First-principles data

crystal & space group & system & theory & result \\
\hline
COS & R3m & - & r2SCAN+D4 & volume 20.4 Å³ per atom \\
Ni$_{15}$CoFe$_{4}$ & P4/mmm & [110] axis strained uniaxially by -3% & r2SCAN meta-GGA & density of states within about 0.4 eV of the Fermi level 0.701 states/eV per atom; spin polarisation near the Fermi level -60.44 %; largest spin moment on one atom 3.195 μB; energy relative to the unstrained cell 10.66 meV/atom; uniaxial stress, positive in tension -10.87 GPa \\